Simulation summary

| compound | space group | functional | result |
|---|---|---|---|
| monoclinic Pd₂Ni₂TiZrHfAs₄ | Pm | r2SCAN | plasma frequency 0.97 eV; rms Fermi velocity 2.18 ×10⁵ m/s; resistivity times mean free path 127 ×10⁻¹⁶ Ω m²; lowest plasma frequency 0.76 eV; highest plasma frequency 1.10 eV; resistivity times mean free path along best axis 101 ×10⁻¹⁶ Ω m² |
| orthorhombic Ir₂Ni₃Co | Fddd | r2SCAN | plasma frequency 3.81 eV; rms Fermi velocity 2.66 ×10⁵ m/s; resistivity times mean free path 10.4 ×10⁻¹⁶ Ω m²; lowest plasma frequency 3.16 eV; highest plasma frequency 4.37 eV; resistivity times mean free path along best axis 8.06 ×10⁻¹⁶ Ω m² |
| tetragonal Ga₄La₉ | I4/m | r2SCAN | plasma frequency 1.83 eV; rms Fermi velocity 2.13 ×10⁵ m/s; resistivity times mean free path 33.4 ×10⁻¹⁶ Ω m²; lowest plasma frequency 1.61 eV; highest plasma frequency 1.93 eV; resistivity times mean free path along best axis 30.6 ×10⁻¹⁶ Ω m² |
| cubic MnMoNbTi | F4̄3m | r2SCAN | plasma frequency 4.23 eV; rms Fermi velocity 3.17 ×10⁵ m/s; resistivity times mean free path 9.76 ×10⁻¹⁶ Ω m² |